DFT results

1. β-phase Si3N4(0001) covered by 6.0 OH and 6.0 NH per nm², reaction O-H* + Hf(OiPr)4 → O-Hf(OiPr)3* + iPrOH (Hf(OiPr)4 = tetraisopropoxohafnium), lateral cell area: 1.50 nm²: r2SCAN+rVV10 (remark: the slab has a lower form) Bader charge of the reacting H atom at the transition state 0.65 e, Bader charge of the reacting Hf atom at the transition state 2.67 e